Simulation summary

PBEsol gives Sb on C's site in 3C-SiC (F-43m) (charge +1) a d_Sb–Si (4 nearest Si) of 2.31 Å and a Sb–Si bond-stretching stiffness for each of the 4 Si atoms closest to Sb of 17.4 eV/Å².